With DFT-PBEsol, we obtain for the band of the C-C stretch of CH3 bonded to C (mixed with the rock of CH3 bonded to C; the higher in wavenumber of 2 such; one mode per cell) at the reacting site after the step O-HfCl3* + iPrOH → O-HfCl2(OiPr)* + HCl (earlier: HfCl4 binds at O-H and loses Cl as HCl) on alpha-cristobalite SiO2 (101) surface carrying 4.9 × 10¹⁴ single silanols/cm² (cell covering 1.6 square nanometres) (remark: such values missed their lab check in r2SCAN+rVV10; another conformer than in r2SCAN+rVV10; the product may have lower forms) a harmonic wavenumber of 1127 cm-1.